Computed values

crystal	case	method	remark	thermochemical threshold energy at 0 K [eV]
the gas-phase dissociative electron attachment e⁻ + MoMeF → MoMe + F⁻	-	PBE0-D3(BJ)//ωB97X-D3(BJ)	not checked against measurements	1.81
the gas-phase ion-pair formation e⁻ + CBr2I → CBrI⁺ + Br⁻ + e⁻	-	r2SCAN-D4//ωB97X-D3(BJ)	not checked against measurements	7.45
gas-phase ion-pair formation e⁻ + TiCpCl → TiCl⁺ + Cp⁻ + e⁻	-	ωB97M-V//ωB97X-D3(BJ)	not checked against measurements	9.73
gas-phase ion-pair formation e⁻ + Se(SiMe3)F → Se(SiMe3)⁺ + F⁻ + e⁻	-	r2SCAN-D4//ωB97X-D3(BJ)	not checked against measurements	8.41
gas-phase dissociative ionization e⁻ + SiMe(SiH3) → Si(SiH3)⁺ + CH3 + 2 e⁻	-	CCSD(T)//ωB97X-D3(BJ)	not checked against measurements	10.67
dissociative ionization of gaseous Si(SiCl₃)Cl₂ into Si(SiCl₃)Cl + Cl⁺ + 2 e⁻ by electron impact	-	r2SCAN-D4//ωB97X-D3(BJ)	not checked against measurements	16.78
gas-phase dissociative electron attachment e⁻ + SiMe(vinyl) → SiMe⁻ + C2H3	-	CCSD(T)//ωB97X-D3(BJ)	not checked against measurements	2.80
gas-phase DEA reaction AlHBr + e⁻ → AlH + Br⁻	-	CCSD(T)//ωB97X-D3(BJ)	not checked against measurements	-0.35
gas-phase electron-impact dissociative ionization e + TaF₅(AsH₃) → TaF₄(AsH₃)⁺ + F + 2e	-	PBE0-D3(BJ)//ωB97X-D3(BJ)	not checked against measurements	12.63
dissociative ionization of gaseous MnI(CO)₅ into Mn(CO)₅ + I⁺ + 2 e⁻ by electron impact	-	PBE0-D3(BJ)//ωB97X-D3(BJ)	not checked against measurements; includes a large, rough spin-orbit shift	12.61
gas-phase dissociative electron attachment e⁻ + Hf(NEtMe) → Hf + NEtMe⁻	-	PBE0-D3(BJ)//ωB97X-D3(BJ)	not checked against measurements; an atom's spin-orbit lowering may be too small	3.35
gas-phase dissociative ionization e⁻ + Si(nPr)Cl3 → SiCl3⁺ + nPr + 2 e⁻	-	ωB97M-V//ωB97X-D3(BJ)	not checked against measurements	11.71
gas-phase dissociative ionization e⁻ + HtBu-amd → CH3C(NH)NC(CH3)3 + tBu⁺ + 2 e⁻	parent molecule: N,N'-di-tert-butylacetamidine	B2GP-PLYP-D3(BJ)//ωB97X-D3(BJ)	this method's mean absolute error is over its lab check's limit	10.04
gas-phase electron-impact dissociative ionization e + SbOF → SbF⁺ + O + 2e	-	CCSD(T)//ωB97X-D3(BJ)	not checked against measurements	13.38
gas-phase dissociative electron attachment e⁻ + ZnMe → Zn + CH3⁻	-	r2SCAN-D4//ωB97X-D3(BJ)	not checked against measurements	0.83
gas-phase dissociative electron attachment e⁻ + SiH(NEt2)2 → Si(NEt2)2 + H⁻	-	B2GP-PLYP-D3(BJ)//ωB97X-D3(BJ)	not checked against measurements	1.37
gas-phase dissociative ionization e⁻ + MoCl4(NEtMe) → MoCl4 + NEtMe⁺ (rearranged) + 2 e⁻	-	r2SCAN-D4//ωB97X-D3(BJ)	not checked against measurements	7.15
gas-phase electron-impact dissociative ionization e + RuCl(CO) → Ru(CO)⁺ + Cl + 2e	-	B2GP-PLYP-D3(BJ)//ωB97X-D3(BJ)	not checked against measurements; a ground state's spin is unsure	11.14
the gas-phase dissociative electron attachment e⁻ + GaCl2(SMe) → GaCl(SMe) + Cl⁻	-	B2GP-PLYP-D3(BJ)//ωB97X-D3(BJ)	not checked against measurements	0.69
process e⁻ + HfCl(NH₂) → HfCl + NH₂⁻ (dissociative attachment, gas phase)	-	B2GP-PLYP-D3(BJ)//ωB97X-D3(BJ)	not checked against measurements; the spin-orbit correction may lower a closed shell slightly too much; spin-contaminated	3.95
gas-phase dissociative ionization e⁻ + iPrOH → iPr + OH⁺ + 2 e⁻	parent molecule: isopropanol	PBE0-D3(BJ)//ωB97X-D3(BJ)	-	16.80
gas-phase ion-pair formation e⁻ + YCl2(NEtMe) → YCl(NEtMe)⁺ (rearranged) + Cl⁻ + e⁻	-	PBE0-D3(BJ)//ωB97X-D3(BJ)	not checked against measurements	7.34
gas-phase DEA reaction InH(NH₂)₂ + e⁻ → In(NH₂)₂⁻ + H	-	ωB97M-V//ωB97X-D3(BJ)	not checked against measurements	1.27
gas-phase DEA reaction AlF₂(NH₂) + e⁻ → AlF(NH₂) + F⁻	-	PBE0-D3(BJ)//ωB97X-D3(BJ)	not checked against measurements	3.29
the gas-phase dissociative ionization e⁻ + AlMe(OiPr) → AlMe⁺ + OiPr + 2 e⁻	-	CCSD(T)//ωB97X-D3(BJ)	not checked against measurements	11.31
gas-phase electron-impact dissociative ionization e + BCl(NH₂)₂ → B(NH₂)₂⁺ + Cl + 2e	-	r2SCAN-D4//ωB97X-D3(BJ)	not checked against measurements	11.12
gas-phase dissociative ionization e⁻ + Zr(NH2)(NMe2)2 → Zr(NH2)(NMe2)⁺ + NMe2 + 2 e⁻	-	r2SCAN-D4//ωB97X-D3(BJ)	not checked against measurements	9.43
the gas-phase dissociative electron attachment e⁻ + VBr2 → VBr + Br⁻	-	B2GP-PLYP-D3(BJ)//ωB97X-D3(BJ)	not checked against measurements	0.91
gas-phase ion-pair formation e⁻ + SiHMe(OEt)2 → SiMe(OEt)2⁺ + H⁻ + e⁻	-	B2GP-PLYP-D3(BJ)//ωB97X-D3(BJ)	not checked against measurements	9.14
gas-phase dissociative electron attachment e⁻ + GeMe3(iPr) → GeMe3 + iPr⁻	-	ωB97M-V//ωB97X-D3(BJ)	not checked against measurements	3.43
gas-phase dissociative ionization e⁻ + SiMe2(OMe)2 → SiMe2(OMe) + OCH3⁺ (rearranged) + 2 e⁻	-	B2GP-PLYP-D3(BJ)//ωB97X-D3(BJ)	not checked against measurements	12.35
process e⁻ + RuO(OH) → RuO + OH⁻ (dissociative attachment, gas phase)	-	PBE0-D3(BJ)//ωB97X-D3(BJ)	not checked against measurements; a ground state's spin is unsure	1.97